Simulation summary

Task: estimate the r2SCAN result for monoclinic Ta2Ir3Co3 (space group No. 6).
Answer: ⟨d_NN⟩ (Ta site, 12-fold coordination) 2.685 Å

Task: estimate the r2SCAN result for monoclinic TaCu5Au4 (space group No. 12).
Answer: ⟨d_NN⟩ (Ta site, 12-fold coordination) 2.726 Å